Simulation summary

compound & space group & functional & result \\
\hline
hexagonal YIr3Si2 & P6/mmm & r²SCAN & nearest-neighbour Ir–Si distance 2.43 angstrom; nearest-neighbour Y–Si distance 3.19 angstrom \\
monoclinic C6H16MgO8 & P21/c & r2SCAN+rVV10 & nearest-neighbour H–O distance 0.97 angstrom; nearest-neighbour H–C distance 1.09 angstrom; nearest-neighbour C–O distance 1.26 angstrom; nearest-neighbour Mg–O distance 2.06 angstrom \\
monoclinic C10H14N4O2 & Cc & r2SCAN+rVV10 & nearest-neighbour H–O distance 1.00 angstrom; nearest-neighbour H–N distance 1.02 angstrom; nearest-neighbour C–H distance 1.08 angstrom; nearest-neighbour C–O distance 1.25 angstrom; nearest-neighbour C–N distance 1.36 angstrom; d_NN(C–C) 1.39 angstrom \\
Ba2CaIr3O12 & C2/m & r²SCAN & nearest-neighbour Ir–O distance 1.85 angstrom; nearest-neighbour Ca–O distance 2.33 angstrom; nearest-neighbour Ba–O distance 2.64 angstrom \\